Simulation summary

crystal & system & theory & remark & ΔE_FS of a substitutional solute, bulk CoSi site to CoSi fracture surface (negative if bound) [eV] \\
\hline
Ru-for-Co substitution at the B20 CoSi(001)//O-terminated α-quartz SiO₂(0001) coincidence interface & 1 solute per 1.54 nm², 8:7 surface unit cell match, twist angle 0°, SiO₂ strain 2.9% and 1.8% & r²SCAN & not checked against measurements; an idealized interface, with no sites tried inside the SiO2; the partner has distorted; r2SCAN probably overstates its magnetism; the host has moments that may be an artifact; the interface was relaxed in a higher electronic state; the conductor would break within itself first; the fracture surfaces are metastable; the bare oxygen-rich face may have a lower form & -0.85 \\